Computed values

r2SCAN with HSE06 band edges run on Cu₂ZnSiSe₂S₂ [C2], F replacing S finished: transition level above valence band (+1/-1) = 1.45 eV, transition level below conduction band (+1/-1) = 0.61 eV
DD-RSH-CAM run on ZnTe [F-43m], Te on Zn's site finished: transition level above valence band (+2/+1) = 0.27 eV, transition level below conduction band (+2/+1) = 2.54 eV, transition level above valence band (+1/0) = 0.78 eV, transition level below conduction band (+1/0) = 2.02 eV, transition level above valence band (0/-1) = 1.48 eV, transition level below conduction band (0/-1) = 1.33 eV